## initially bare TiN(100), after adsorbing 8.4 I per nm², 0.71 nm² cell
r2SCAN+rVV10 results
remark: from a provisional projection
mean ICOHP of the intact back bonds to N before the modification (surface Ti bonded to 1 I of the added atoms): -3.52 eV
mean ICOHP of the intact back bonds to N after the modification (surface Ti bonded to 1 I of the added atoms): -3.34 eV